Ge2Te3 (space group C2), no spin by r2SCAN+rVV10 -> calculated minimum vertical gap between the valence and conduction bands 1.05 eV
PdAs3 (space group Im-3) by phonons alone in r2SCAN, at 300 K -> electronic mean free path ℓ at room temperature calculated with r²SCAN 4.2 nm
SnGeSe2 (space group R3m, #160), temperature: 900, bands: hse06, carriers: holes, doping: 19 by perturbation theory (r2SCAN) -> ion-clamped dielectric constant passed to AMSET 22.4
Ba6CoSc2Ta3O18 (space group P-3m1), (01-12) surface, no spin by r2SCAN+rVV10 -> surface energy γ 1.4 J/m²
Sr5Cu2O8 (space group I4/mmm, #139) by r2SCAN+U -> a-axis lattice thermal conductivity κ_lat at room temperature (r2SCAN+U, phonon BTE) 4.52 W/mK, lattice thermal conductivity along the b axis at room temperature (BTE, r2SCAN+U) 4.52 W/mK, κL along c at room temperature (r2SCAN+U, phonon BTE) 5.40 W/mK, largest principal value of the r2SCAN+U BTE lattice thermal conductivity tensor at room temperature 5.40 W/mK, thermal-conductivity-weighted median phonon mean free path Λ50 at room temperature (Boltzmann transport, r2SCAN with Hubbard U) 21.3 nm, κl,avg (300 K, isotopically pure, BTE, r²SCAN+U) 4.83 W/mK
Al12W5N13 (space group I-4m2) by DFT (r2SCAN) -> spectral bandwidth of optical hyperbolicity 0.00 eV, chroma C* 9, L* colour parameter 64, a* value -3, CIELAB yellow-blue coordinate b* 9, lowest plasma energy Ep over electric-field directions 0.00 eV
ZrNbN2 (space group P6_3/mmc, #194) by r2SCAN, from the Fermi surface -> average Drude plasma frequency 4.89 eV
Li2SiO3 (lithium metasilicate) (space group Cmc2_1, #36), temperature: 300 by DFT (r2SCAN) -> lattice contribution to the c-axis thermal conductivity at room temperature from Boltzmann transport theory at the r2SCAN level 15.78 W/mK
Th4GeTeSe2 (space group P4/mmm, #123) by r2SCAN+rVV10 -> bulk elastic modulus 100 GPa
AgCuAl2Te4 (space group I-42m), temperature: 600, bands: hse06, carriers: electrons, doping: 19 by strained cells' stresses (r2SCAN) -> longitudinal modulus used as AMSET input 81 GPa
In2Ga3O7 (space group C2/m, #12) by DFT (r2SCAN) -> bulk elastic modulus 163 GPa
Sn5TeS4 (space group Cc), temperature: 600, bands: hse06, carriers: holes, doping: 19 by AMSET without the carriers' screening of phonons (r2SCAN's bands fitted to HSE06's, with spin-orbit coupling) -> p-type Seebeck coefficient S (10¹⁹ cm⁻³, 600 K, AMSET) 421 μV/K, peak thermoelectric power factor (PF) for holes calculated with AMSET at 600 K 6.4 μW/(cm K²), p-type PF_max (AMSET, best axis, 600 K) 8.7 μW/(cm K²), p-type power factor anisotropy at 600 K (AMSET, best-axis peak over worst-axis value at the same doping) 1.9